Pb6S2TeSe3 [Amm2, #38] by optB86b-vdW (remark: doubtful: the cell and its end members may not have kept one structure) => excess enthalpy over a mechanical mixture of I4/mmm Pb3SSe2 and I4/mmm Pb3STe2 13.45 meV atom⁻¹
Pb3STeSe [Cmcm, #63] by HSE (remark: doubtful: the cell and its end members may not have kept one structure) => excess enthalpy over a mechanical mixture of I4/mmm Pb3SSe2 and I4/mmm Pb3STe2 15.07 meV atom⁻¹